DFT results

## monoclinic C₇H₄I₂O (#4)
LDA results
hole mass (harmonic mean over directions): 1.282 m_e

## orthorhombic WO₃ (#60), biaxial ε∥ = -1%, (001) plane
PBEsol results
remark: doubtful
hole mass (harmonic mean over directions): 1.840 m_e